Task: estimate the DFT-r2SCAN result for a freestanding sheet of tetradymite Bi$_2$Te$_2$S (layer number N = 1).
Answer: reciprocal of the direction-averaged inverse hole effective mass 0.348 mₑ

Q: What does DFT-PBE give for ordered AlP$_{0.25}$As$_{0.75}$ (Pmm2) (remark: doubtful)?
A: The reciprocal of the direction-averaged inverse hole effective mass is 0.259 mₑ.